formula; space group; method; result; experiment
Co9Pr2B6; R-3m; PBE; "density ρ 7.48 g cm⁻³; energy relative to the most stable decomposition products 79 meV atom⁻¹; electronic density of states at the Fermi level N(E_F) 0.36 per eV per atom"; -
CaLiAs; Pnma; r2SCAN+rVV10; "density ρ 3.34 g cm⁻³; energy relative to the most stable decomposition products -85 meV atom⁻¹; cohesive energy (E_coh) 3.54 eV atom⁻¹"; -
CoLi2O3; Cmc2_1; r2SCAN+U; density ρ 3.14 g cm⁻³; -
PtAlO2; R-3m; PBE; "density ρ 9.88 g cm⁻³; energy relative to the most stable decomposition products 16 meV atom⁻¹; cohesive energy (E_coh) 5.75 eV atom⁻¹; electronic density of states at the Fermi level N(E_F) 0.15 per eV per atom"; -
CrAl2Te4; I4/m; r2SCAN; "density ρ 4.57 g cm⁻³; energy relative to the most stable decomposition products 63 meV atom⁻¹; cohesive energy (E_coh) 3.28 eV atom⁻¹"; -
LuPdAu; I4mm; r2SCAN; "density ρ 13.94 g cm⁻³; energy relative to the most stable decomposition products 40 meV atom⁻¹; cohesive energy (E_coh) 4.85 eV atom⁻¹; electronic density of states at the Fermi level N(E_F) 0.47 per eV per atom"; -
TaAcMgRaO6; P2_1/m; r2SCAN; "density ρ 9.16 g cm⁻³; energy relative to the most stable decomposition products -39 meV atom⁻¹; cohesive energy (E_coh) 6.53 eV atom⁻¹"; -
TaAgK2S4; Fddd; PBE; "density ρ 3.52 g cm⁻³; energy relative to the most stable decomposition products -1 meV atom⁻¹; cohesive energy (E_coh) 4.13 eV atom⁻¹"; -
LuAgTe2; P-3m1; r2SCAN+rVV10; "density ρ 8.14 g cm⁻³; energy relative to the most stable decomposition products 9 meV atom⁻¹; cohesive energy (E_coh) 4.18 eV atom⁻¹"; LuAgTe2 (trigonal, CuScS2 type, P3m1): density = 8.06 g/cm³ (X-ray)
MnCoKF7; P-1; r2SCAN+U; "density ρ 3.53 g cm⁻³; energy relative to the most stable decomposition products 41 meV atom⁻¹"; -
Hf6CoBi2; P-62m; r2SCAN; "density ρ 13.45 g cm⁻³; energy relative to the most stable decomposition products -19 meV atom⁻¹; cohesive energy (E_coh) 5.54 eV atom⁻¹; electronic density of states at the Fermi level N(E_F) 0.55 per eV per atom"; -
FeSr2O3Cl; P4/nmm; PBE; "density ρ 4.59 g cm⁻³; energy relative to the most stable decomposition products -13 meV atom⁻¹; cohesive energy (E_coh) 4.99 eV atom⁻¹"; -
Ba3S2; Fddd; r2SCAN+rVV10; "density ρ 4.02 g cm⁻³; cohesive energy (E_coh) 4.45 eV atom⁻¹"; -
N2S5O7; P1; r2SCAN+D4; density ρ 2.18 g cm⁻³; -
FeCr3S6; R-3; r2SCAN; "density ρ 3.82 g cm⁻³; energy relative to the most stable decomposition products 43 meV atom⁻¹; cohesive energy (E_coh) 4.17 eV atom⁻¹"; -
Zn2NCl; Pna21; r2SCAN+rVV10; "density ρ 4.56 g cm⁻³; energy relative to the most stable decomposition products -100 meV atom⁻¹; cohesive energy (E_coh) 3.05 eV atom⁻¹"; -
K2Li2Ge; P-3m1; r2SCAN; "density ρ 1.50 g cm⁻³; energy relative to the most stable decomposition products 80 meV atom⁻¹; cohesive energy (E_coh) 1.91 eV atom⁻¹; electronic density of states at the Fermi level N(E_F) 0.42 per eV per atom"; -
chalcopyrite GaInP2; -; r2SCAN+rVV10; "density ρ 4.53 g cm⁻³; energy relative to the most stable decomposition products 11 meV atom⁻¹; cohesive energy (E_coh) 3.62 eV atom⁻¹"; -
RhC4N3; Fmmm; r2SCAN+rVV10; "density ρ 2.88 g cm⁻³; energy relative to the most stable decomposition products 596 meV atom⁻¹; cohesive energy (E_coh) 5.80 eV atom⁻¹"; -
Mn9Be4Al3; I4/mmm; r2SCAN; "density ρ 5.26 g cm⁻³; cohesive energy (E_coh) 3.55 eV atom⁻¹; electronic density of states at the Fermi level N(E_F) 0.553 per eV per atom"; -
SnKAs; P6_3mc; r2SCAN+rVV10; "density ρ 4.16 g cm⁻³; energy relative to the most stable decomposition products -36 meV atom⁻¹; cohesive energy (E_coh) 2.99 eV atom⁻¹"; -
Be2Ir; P-62m; r2SCAN; "density ρ 11.67 g cm⁻³; energy relative to the most stable decomposition products 45 meV atom⁻¹; cohesive energy (E_coh) 5.47 eV atom⁻¹; electronic density of states at the Fermi level N(E_F) 0.19 per eV per atom"; -
ScSmSi; P4/nmm; PBE; "density ρ 5.21 g cm⁻³; electronic density of states at the Fermi level N(E_F) 1.02 per eV per atom"; -
ScAuO2; P6_3/mmc; PBE; "density ρ 8.05 g cm⁻³; cohesive energy (E_coh) 5.57 eV atom⁻¹"; -
manganic oxide (Mn2O3); Fdd2; r2SCAN+U; density ρ 5.18 g cm⁻³; Mn2O3 (cubic, Ia-3): density = 4.81 g/cm³ (specific gravity)
MnOHF2; Imm2; r2SCAN+U+rVV10; "density ρ 3.70 g cm⁻³; energy relative to the most stable decomposition products 59 meV atom⁻¹"; -
K2(BF4)Cl; P-4m2; r2SCAN; density ρ 2.21 g cm⁻³; -
FeTlBr3; Amm2; PBE; "density ρ 5.46 g cm⁻³; cohesive energy (E_coh) 2.82 eV atom⁻¹"; -
HgNaKTe2; P3m1; r2SCAN; "density ρ 4.99 g cm⁻³; energy relative to the most stable decomposition products 16 meV atom⁻¹; cohesive energy (E_coh) 2.21 eV atom⁻¹"; -
ZrLi2Br4Cl2; Cc; r2SCAN; density ρ 3.41 g cm⁻³; -
KTiBr3; Pnma; r2SCAN+rVV10; "density ρ 3.71 g cm⁻³; energy relative to the most stable decomposition products -1 meV atom⁻¹; cohesive energy (E_coh) 3.67 eV atom⁻¹"; -
Al2Ca2Se5; P2_1; r2SCAN+rVV10; "density ρ 3.58 g cm⁻³; energy relative to the most stable decomposition products 77 meV atom⁻¹; cohesive energy (E_coh) 4.36 eV atom⁻¹"; -